First-principles data

Compound & Case & Method & Remark & Activation energy of non-dissociative desorption at 250 °C (Arrhenius) [eV] & log10 A (s⁻¹), molecular desorption, 250 °C & log10 of the first-order rate constant for molecular desorption in s⁻¹ at 150 °C & log10 of the first-order rate constant for molecular desorption in s⁻¹ at 250 °C & log10 of the first-order rate constant for molecular desorption in s⁻¹ at 350 °C \\
\hline
methylated amorphous SiO$_{2}$ with 2.8 Si-CH$_{3}$/nm² and 1.4 OH/nm² (model of SiOCH) & iodoethane adsorbed, slab cell with a surface area of 1.45 nm² & transition-state theory on r2SCAN+rVV10 & not checked against measurements; one patch of a glass that a learned potential made; the slab may have a lower form & 0.43 & 16.5 & 11.4 & 12.4 & 13.1 \\